Simulation summary

When a C atom (in C4H10AlO; bonded to 3 H and Al) of reacted AlMe2(OiPr) (split into C4H10AlO (on Hf and O) and CH3 (on Hf)) on bare monoclinic HfO2(001) (coverage 0.95 per nm²) is calculated with PBEsol ΔSCF on r²SCAN+rVV10 geometries (remark: not checked against measurements; the surface is metastable, as it has a lower form; other products may be lower), the C 1s XPS chemical shift vs. gas-phase DMAI (its C bonded to 3 H and Al) is -0.58 eV. When a C atom (in C2H6NZr; bonded to 3 H and N; one of 2 alike) of the adsorbed product of the step O-H* + (O)2Zr(NMe2)2* → (O)3Zr(NMe2)* + HNMe2 (earlier: Zr(NMe2)4 binds at O-H and loses NMe2 as HNMe2, then the grafted group loses NMe2 as HNMe2 to another O-H) on amorphous SiO2 with 4.1 OH groups/nm² (surface concentration Γ = 0.69 nm⁻²) is calculated with r²SCAN ΔSCF on r²SCAN+rVV10 geometries (remark: not checked against measurements; one small patch, and a learned potential made the glass; the surface is metastable, as it has a lower form; the product may have lower forms), the ΔE_B C 1s relative to Zr(NMe2)4 in the gas phase, C with 3 H and N neighbours, averaged over 8 atoms is 0.58 eV, the initial-state part of the C 1s shift (relative to C bonded to 3 H and N in gaseous Zr(NMe2)4, a mean over 8 such atoms) is 0.97 eV and the final-state (screening) part of the C 1s shift relative to C bonded to 3 H and N in gaseous Zr(NMe2)4, a mean over 8 such atoms is -0.39 eV.